Calculated properties

r2SCAN run on Σ11 (113)[1-10] symmetric tilt grain boundary in fluorite NiSi2, tension normal to the boundary at 0 K, lateral lattice fixed, 42-site bicrystal, minimum width 3.8 Å, boundary spacing 12 Å, 450 eV cutoff (remark: not checked against measurements; usually a few % past an instability) finished: theoretical tensile strength from the maximum of the normal stress–strain curve = 19.5 GPa
RPBE ΔSCF on r2SCAN+rVV10 geometries run on Mo(110), with half a layer of O in threefold hollows (2×1), C atom (bonded to 2 H and 2 C; one of 2 alike) of intact adsorbed butanal, coverage 0.89 per nm² (remark: not checked against measurements) finished: core-level C 1s binding-energy shift (relative to C bonded to 2 H and 2 C in gaseous butanal, a mean over 2 such atoms, after adding the adsorbate-free surface's work function) = -1.60 eV
r2SCAN with half a core hole run on amorphous In-Ga oxide (In:Ga = 1:5), O atom (neighbours Ga at 1.83 Å (which has 4 O), Ga at 1.92 Å (5 O), Ga at 2.05 Å (5 O)), defect-free, quenched sample 1, 1 eV broadening, energy scale calibrated to ZnO's measured peak (remark: not checked against measurements; a learned potential made the glass) finished: O K-edge XANES peak height (absolute cross section, peak 1 of 3) = 1.17 Mb, O K-edge absorption cross section at the 2nd of 3 peaks = 0.77 Mb, O K-edge XAS peak height (absolute cross section, 3rd of 3 peaks) = 0.50 Mb
DD-PBE0 on HSE06 geometries run on rutile SnO2 (P4_2/mnm), point defect Zn_Sn, charge -1, spin 1/2, about Cs symmetry, nucleus: Sn with 6 O at 2.06 to 2.07 Å, 4.8 Å from the atom with the most spin, mean of 2 alike (remark: the isotropic part lacks core polarization) finished: a_iso(¹¹⁹Sn) = 12.3 MHz, axial component b of the tin-119 hyperfine tensor (A∥ = A_iso + 2b) = -0.78 MHz
r2SCAN run on interstitially incorporated W in amorphous HfAl2O5, charge state q = +2, electron chemical potential at midgap, average over the cells' most stable sites (remark: not checked against measurements; a learned potential made the glass) finished: solution energy relative to bulk W = 3.32 eV, E_sol vs. isolated W atom = -4.60 eV
r2SCAN ΔSCF on r2SCAN+rVV10 geometries run on bare CoSi2(111), ending in a Si-Co-Si trilayer, Ti atom (bonded to 4 Br, and to Co and 3 Si of the surface) of intact adsorbed TiBr4, coverage 0.91 per nm² (remark: its lab check passed, but had no case like this; partly dissociated, with a bond stretched by over 18%; its calibration, in a metal, may not carry over; at best metastable, as a reacted form is lower; less sure for a transition metal in a compound) finished: Ti 2p3/2 core-level binding energy relative to EF (calibrated against one experimental peak) = 455.08 eV
r2SCAN run on an extra La atom in amorphous In2O3, charge +3, mean over cells (remark: not checked against measurements; a learned potential made the glass; a lower path may be missing) finished: Em for migration 10 Å away from the lowest-energy site = 3.97 eV
RPBE on rescaled r2SCAN geometries run on RuAl (Pm-3m), freestanding 1.12-nm-thick (111)-oriented thin film, thickness 13 atomic layers, two Al-terminated surfaces, plus an ordered top-side O adlayer, areal density 6.5 at./nm² (remark: this method missed its lab check on elements' work functions) finished: mean work function φ (upper and lower surfaces) = 4.99 eV
harmonic transition-state theory on RPBE//rev-vdW-DF2 run on the reaction Ni(CH2CHCH2)(Cp)* → Ni(CH2CHCH)(Cp)* + H* on Ni/Si-terminated NiSi(010) (axes b < a < c) (remark: an adsorbate's ring lies on the surface, and has nearly left its metal) finished: log₁₀(k_−1/s⁻¹), reverse step, per site with θ = 1 for each reacting adsorbate, T = 300 °C = 2.0
LAK with a full core hole on r2SCAN geometries run on a-Ga-Zn-O (cation ratio Ga:Zn = 1:5), O atom (neighbours Ga at 1.84 Å (which has 3 O), Zn at 1.98 Å (4 O), Zn at 2.01 Å (4 O), Zn at 2.26 Å (5 O); 2.86 Å from the defect) at an O vacancy (charge 0; the missing O was bonded to 2 Ga and 1 Zn; nearest metals Ga at 1.4 Å, Ga at 1.6 Å, Zn at 1.7 Å, Zn at 3.3 Å and Zn at 3.4 Å), spectral broadening 1 eV, measured ZnO peak used as the energy calibration standard (remark: not checked against measurements; a learned potential made the glass) finished: O K-edge XANES peak height (absolute cross section, peak 1 of 2) = 0.91 Mb, O K-edge absorption cross section at the 2nd of 2 peaks = 1.06 Mb
DD-PBE0 on HSE06 geometries run on B1 MgO, Ga_Mg–V_Mg pair, charge +1, spin 1, about C2v symmetry, nucleus: Mg with 6 O at 2.01 to 2.23 Å, 2.23 Å from the atom with the most spin, mean of 2 alike finished: ²⁵Mg nuclear quadrupole coupling constant = 7.10 MHz, local spin population from Voronoi analysis = 0.010 electrons
r2SCAN run on an O vacancy near the interface of amorphous Al2O3 on bixbyite In2O3(001), 2.5 Å into the bixbyite In2O3 from interface 2, at a site bonded to 4 In (remark: one site in one model; shallow levels aren't counted) finished: stable charge state across the band gap of bixbyite In2O3 = 2 e
optB88-vdW//rev-vdW-DF2 run on reaction Al(C2H5)(hfac)* → Al(hfac)* + C2H5* on Al/Cu-terminated θ-CuAl2(101), hfac: hexafluoroacetylacetonate (remark: this method puts whole depositions too far uphill) finished: energy change of the surface reaction, each species adsorbed on its own = 0.66 eV
r2SCAN run on amorphous mixed oxide of indium, gallium and zinc in the atomic proportions 3:1:1, Ga atom (bonded to 5 O; to 4 O without the defect; 3.76 Å from the defect) at interstitial H (charge -1; as a hydroxyl; nearest metals In at 2.3 Å, Zn at 2.3 Å, Zn at 2.6 Å, In at 2.7 Å and In at 2.8 Å) (remark: not checked against measurements; a learned potential made the glass; it may ionize in a larger cell; metals trap two of the electrons, and in HSE06 such forms are almost never as stable as charge +1; without the cell's charged background, about 0.2 eV higher per unit of positive charge; with the core hole its sign may differ) finished: initial-state gallium 1s core-electron binding energy minus its mean value in the film without defects = 0.01 eV, initial-state Ga 1s core-level binding energy shift relative to the same atom in the defect-free structure = -0.12 eV
HSE06 run on 4H-SiC, C_Si–F_C pair, hexagonal Si site plus cubic (k) C site, M(q = +1) = 0 μ_B, M(q = 0) = 1 μ_B (remark: may be a broken-symmetry spin state; the carrier changes its orbital on the way; one vibration describes it poorly; such barriers missed their lab check, and real ones can be far lower) finished: Marcus activation energy for hole capture by the defect in charge state 0 = 0.60 eV
r2SCAN run on an O vacancy with added H near the interface of amorphous Hf0.5Zr0.5O2 on amorphous SiO2, 1.2 Å into the amorphous Hf0.5Zr0.5O2 from interface 1 (remark: one site in one model; not checked against measurements) finished: Eb(H) referenced to H interstitial 4.5 Å inside a-Hf0.5Zr0.5O2, bound > 0, EF = EC of a-Hf0.5Zr0.5O2 = -0.60 eV
r2SCAN+rVV10 run on bilayer of GaSe-type GaInS2 (S-In-Ga-S from the bottom) on GaSe with its upper layer shifted 5/12 of the cell's long diagonal from AbbA AccA stacking, sites lettered from the bottom, anions in capitals, strained to a common lattice, AbbA BaaB is at 1/3 (remark: not checked against measurements) finished: energy referenced to the AbbA BaaB stacking configuration = 8.10 meV per unit cell, d_int (distance between the layers' facing atomic planes) = 3.266 Å, electrostatic potential of the top vacuum region relative to the bottom one = 330.2 mV
LAK on r2SCAN geometries run on amorphous mixed oxide of indium, gallium and zinc in the atomic proportions 2:1:3, Zn atom (bonded to 4 O; 2.99 Å from the defect) at an O vacancy holding two H (charge +2; as one H on metal and a hydroxyl; the missing O was bonded to 3 In and 1 Zn; nearest metals In at 2.0 Å, Zn at 2.3 Å, In at 2.4 Å, In at 2.8 Å and Zn at 2.8 Å) (remark: such values missed their lab check; a learned potential made the glass) finished: QCC C_Q for Zn-67 = 28.2 MHz
ωB97M-V//ωB97X-D3(BJ) run on gas-phase dissociative ionization e⁻ + SbH(tBu)2 → Sb(tBu)2⁺ + H + 2 e⁻ (remark: not checked against measurements) finished: thermochemical threshold at 0 K = 9.80 eV
r2SCAN+rVV10 on rev-vdW-DF2 geometries run on Ta(110) (clean surface), ordered monolayer of the sulfonic acid C18H38O3S (R-SO3H → RSO3* + ½ H2, R = octadecyl), 3.72 molecules per square nanometre, with 2 in the computational cell (remark: not checked against measurements) finished: grafting energy per molecule from the vapour onto the ungrafted surface (favourable when negative) = -4.21 eV, work function of the surface without the monolayer = 5.00 eV
r2SCAN+rVV10 run on β-Si3N4(0001) slab covered with 6.0 F/nm² and 6.0 NH/nm², etch step (*N)2SiF2 + CHF3(g) → (*N)SiF3 + *N(CHF2) (CHF3 breaking the Si-N back bond; once the site has reacted with 1 HF; the site also has a dative bond to *NH2), simulation box with 1.50 nm² in-plane area (remark: not checked against measurements; other bonds change too) finished: E(product) − E(separated reactants) at the best site found = -0.01 eV
HSE06 run on a-HfO2/a-InGaZn4O7 stack, Ga atom (bonded to 3 O at 1.76 to 1.80 Å; 1.8 Å from the defect's centre; 2.7 Å into the amorphous InGaZn4O7 from the interface) at an O vacancy (charge +2; 2.0 Å into the amorphous InGaZn4O7 from the interface) in a stack (remark: one small model of the interface; includes a wider rearrangement of the stack; atoms move off their sites) finished: IAO-derived net atomic charge q(Ga) in the ground state = 1.05 e
r2SCAN ΔSCF run on a-Ga-Zn-O (cation ratio Ga:Zn = 2:1), O atom (of a hydroxyl; neighbours Ga at 2.00 Å (which has 5 O), Ga at 2.14 Å (5 O), Zn at 2.15 Å (4 O); H at 0.976 Å; 0.98 Å from the defect) at interstitial H (charge -1; as a hydroxyl; nearest metals Ga at 2.5 Å, Zn at 2.6 Å, Ga at 2.7 Å, Zn at 2.7 Å and Zn at 2.9 Å) (remark: a learned potential made the glass; metals trap two of the electrons; includes a lasting rearrangement of the glass; without the cell's charged background, about 0.2 eV higher per unit of positive charge) finished: O 1s XPS binding energy shift vs. the mean over O atoms in the defect-free film = 0.48 eV
r2SCAN+rVV10 run on rock-salt Zn0.67Mg0.33O with 12.5% Al substitution and 6.25% compensating cation vacancies (both per cation site), fully relaxed, single Zn23Mg16Al6O48 SQS finished: mean Bader charge on Zn atoms = 1.32 e, mean Bader charge on Mg atoms = 1.75 e, mean Bader charge on Al atoms = 2.58 e, mean Bader charge on O atoms = -1.54 e
RPBE run on perfect face-centred cubic Au, minimal cell that admits no slip, under tension along the (111) plane normal at 0 K, no transverse strain or shear, positive stress means tension finished: normal stress under 0% tensile strain = 0.1 GPa, normal stress under 3% tensile strain = 3.4 GPa, normal stress under 6% tensile strain = 6.3 GPa, normal stress under 9% tensile strain = 8.3 GPa, normal stress under 12% tensile strain = 9.5 GPa, normal stress under 15% tensile strain = 9.9 GPa
PBEsol on r2SCAN geometries run on Ni3Si (Pm-3m), point defect Nb_i (remark: not checked against measurements; a lower, disordered structure isn't counted; it pushes an atom of Ni off its site) finished: solution energy of Nb relative to bulk Nb = 4.24 eV
LC-ωPBE-D3(BJ)/SMD//B3LYP-D4 run on Si–F bond cleavage in Si(OH)3-F via acid hydrolysis with H3O⁺ in water, explicit solvation by 2 further H2O, 1 mol dm⁻³ etchant, by an associative mechanism (remark: this method missed its lab check; probably too high, as the hydronium must stay beside the bond) finished: effective activation Gibbs energy at 25 °C (maximum rise above the lowest preceding minimum, reactants included) = 87.7 kJ/mol, base-10 logarithm of the per-bond Eyring rate in s⁻¹ at 25 °C and an etchant concentration of 1 mol L⁻¹ = -2.6
r2SCAN with HSE06 band edges run on GaAl3P4 (P-43m), Cr on Ga's site, an ordered alloy (remark: less sure for a partly filled d or f shell; this method missed its lab check) finished: charge-state transition level (+/0) referenced to the VBM = 0.71 eV, donor ionization energy (+/0) = 1.59 eV, acceptor ionization energy (0/-) = 1.52 eV, charge-state transition level (0/-) under the CBM = 0.79 eV
harmonic transition-state theory on r2SCAN+rVV10//rev-vdW-DF2 run on surface reaction H2* + Br* → HBr* + H* at the Si-terminated HfSi(210) facet (axis convention b < c < a) (remark: the same calculation in rev-vdW-DF2 missed its lab check on barriers; probably too high; no saddle, and the path may rise further) finished: log10 k_fwd (s⁻¹ per site, unit coverages) at 200 °C = -8.2, log10 k_fwd (s⁻¹ per site, unit coverages) at 300 °C = -4.3, log10 k_fwd (s⁻¹ per site, unit coverages) at 400 °C = -1.6, log₁₀(k_−1/s⁻¹), reverse step, per site with θ = 1 for each reacting adsorbate, T = 300 °C = 8.0
r2SCAN run on V_O near the interfaces of a Hf0.5Zr0.5O2/SiO2 bilayer on Si(001), 0.6 Å into the amorphous SiO2 from interface 2, the first interface of SiO2 with Hf0.5Zr0.5O2, at a site bonded to 2 Si, Fermi level at the VBM of Si, against O2 molecules (remark: one site in one model; the carrier is trapped on other atoms nearby; not converged with the cell's size; not checked against measurements) finished: formation energy (q = +1) = 7.24 eV
CCSD(T)//ωB97X-D3(BJ) run on the gas-phase dissociation TiCpBr2 → TiCpBr + Br (remark: not checked against measurements; some of this molecule's thresholds have a large triples correction) finished: BDE at 0 K = 3.86 eV
r2SCAN on r2SCAN+rVV10 geometries run on hydroxylated monoclinic HfO2(-111), with 2.3 terminal OH and 2.3 bridging OH per nm², adsorbed product of the step O-H* + GaEt3 → O-GaEt2* + C2H6, coverage 0.76 per nm² (remark: the product may have lower forms) finished: ΔE_vac (adsorbate-covered minus adsorbate-free surface) = -0.18 eV